{"formula": "amorphous InGaZnO4 (a-InGaZnO4)", "case": "Ga atom (bonded to 4 O; 3.81 Å from the defect) at an O vacancy holding one H (charge -1; as H on metal; the missing O was bonded to 3 In and 1 Ga; nearest metals In at 1.6 Å, In at 1.8 Å, In at 2.2 Å, Zn at 3.5 Å and Ga at 3.6 Å)", "xc": "DFT (r2SCAN)", "remark": "such values missed their lab check; a learned potential made the glass; metals trap two of the electrons, and in HSE06 such forms are almost never as stable as charge +1; the sign means little, as η is near 1", "⁷¹Ga QCC (C_Q) [MHz]": -14.9, "ηQ": 0.90}
{"formula": "gas-phase reaction TaF5(SMe2) → TaF5 + Me2S", "xc": "PBE0-D3(BJ)", "remark": "not checked against measurements", "ΔH_diss(298 K) of the bond [kJ/mol]": 92.8, "reaction entropy ΔSr (298 K, 1 bar) [J/(mol K)]": 155}
{"formula": "freestanding anatase (I41/amd) TiO2 (100) slab with 8 cation layers", "case": "bare surfaces", "xc": "r²SCAN+rVV10", "remark": "not checked against measurements; the k-mesh can miss a band edge", "χ (bulk CBM, two-surface average) [eV]": 4.86}
{"formula": "6-atom Cu cluster adsorbed on H-passivated Si(100)-2×1, one H bonded to every dimer atom", "case": "minimum-energy configuration found, non-reacted with the surface", "xc": "HSE06+D3(BJ)//r²SCAN+rVV10", "remark": "the same calculation in r2SCAN+rVV10 missed its lab check; an atom lies within the surface; includes the cost of raising sunken adatoms to the surface; rests on an intact structure that is metastable against reacting with the surface", "per-atom dissociation energy of the supported cluster into isolated adatoms [eV]": 0.68}
{"formula": "CN* dissociation to C* and N* on CoSi2(111) terminated by Si", "xc": "harmonic transition-state theory on r²SCAN+rVV10//rev-vdW-DF2", "remark": "the same calculation in rev-vdW-DF2 missed its lab check on barriers; a much lower path may exist", "log10(kf/s⁻¹) at 200 °C": -13.8, "log10(kf/s⁻¹) at 300 °C": -9.2, "log10(kf/s⁻¹) at 400 °C": -6.0}
{"formula": "nitrogen incorporated in place of oxygen in an amorphous oxide of In, Ga and Zn in the atomic ratio 10:1:1", "case": "replacing O that was bonded to In at 2.15, 2.15, 2.21 and 2.21 Å, Fermi energy at the conduction band edge, with respect to ½N2 and ½O2", "xc": "hybrid DFT (HSE06)", "remark": "a learned potential made the glass; not checked against measurements, and a related check on crystals missed; a single hole may be bound too weakly; one site in one model", "defect formation energy, q = 0 [eV]": 4.97}
{"formula": "native copper oxide modeled as Cu2O(100) with 5.6 bridging OH nm⁻²", "case": "reaction Ru(EtCp)2 → C14H17Ru* + H* (by C-H scission, and then H2O leaves to the gas; Ru(EtCp)2 = bis(ethylcyclopentadienyl)ruthenium) at a full inhibitor layer of acetylacetone (enol) (bound by Hacac + OH* → C5H7O2* + H2O; 2.8 per nm²), 1.43 nm² surface unit cell, gas-phase pressure of 10 Pa", "xc": "transition-state theory on HSE06-D3(BJ)//r²SCAN+rVV10", "remark": "not checked against measurements; with estimated vibrations", "Arrhenius activation energy for reaction from the adsorbed state (250 °C) [eV]": 2.77, "base-10 logarithm of the unimolecular rate constant from the adsorbed state in s⁻¹ at 250 °C": -12.6, "common logarithm of the rate coefficient for the reverse process (per second) at 250 °C": 9.7, "Arrhenius-form activation energy for release of the gaseous product from the surface at 250 °C [eV]": 1.55, "base-10 logarithm of the product desorption rate constant in s⁻¹ at 250 °C": 1.5, "base-10 logarithm of the per-site forward rate in s⁻¹ at 250 °C, assuming no reverse reaction": -21.1}
{"formula": "3C-SiC", "sg": "F-43m", "case": "vacancy on Si's site, charge +2, no free-carrier scattering, 1e20 defects/cm³", "xc": "r²SCAN + T-matrix and Boltzmann transport", "remark": "this method missed its lab check on dopants that give free carriers; the defect's scattering is probably a little low; the change in the bonds probably reaches beyond the atoms calculated; rough, as its electronic state depends on the k-points; a lower structure may have been missed; this charge state may not be the stable one", "average inverse phonon lifetime due to defects at 2 THz [ns⁻¹]": 1.1, "average inverse phonon lifetime due to defects at 3 THz [ns⁻¹]": 6.2, "average inverse phonon lifetime due to defects at 4 THz [ns⁻¹]": 22, "average inverse phonon lifetime due to defects at 6 THz [ns⁻¹]": 130, "average inverse phonon lifetime due to defects at 8 THz [ns⁻¹]": 210, "average inverse phonon lifetime due to defects at 12 THz [ns⁻¹]": 130}
{"formula": "reaction of MoOCl4 with SiHCl3 to form MoO(SiCl3)Cl3 and HCl in the gas phase", "xc": "ωB97M-V//ωB97X-D3(BJ) (ωB97X-V for some structures)", "Eckart tunnelling factor κ at 100 °C for the highest TS": 1.7, "Eckart tunnelling factor κ at 200 °C for the highest TS": 1.4, "Eckart tunnelling factor κ at 300 °C for the highest TS": 1.2, "Eckart tunnelling factor κ at 400 °C for the highest TS": 1.2}
{"formula": "gas-phase reaction TiI4 + CH3OH → Ti(CH3O)I3 + HI", "xc": "transition-state theory with Eckart tunneling on ωB97M-V//ωB97X-D3(BJ)", "remark": "this method missed its lab check on rates", "decadic logarithm of the fraction of reactive collisions in the infinite-pressure limit at 100 °C": -6.8, "decadic logarithm of the fraction of reactive collisions in the infinite-pressure limit at 200 °C": -6.1, "decadic logarithm of the fraction of reactive collisions in the infinite-pressure limit at 300 °C": -5.7, "decadic logarithm of the fraction of reactive collisions in the infinite-pressure limit at 400 °C": -5.4}
{"formula": "gas-phase dissociative ionization e⁻ + Al(OEt)2 → Al(OEt)⁺ + OEt + 2 e⁻", "xc": "B2GP-PLYP-D3(BJ)//ωB97X-D3(BJ)", "remark": "not checked against measurements; a structure keeps a stray imaginary mode", "thermochemical onset at 0 K [eV]": 11.27}
{"formula": "Cs single atom on suspended monolayer h-BN with a single V_B defect", "case": "TS for passing through the sheet", "xc": "r²SCAN+rVV10", "deformation energy of the sheet [eV]": 6.64}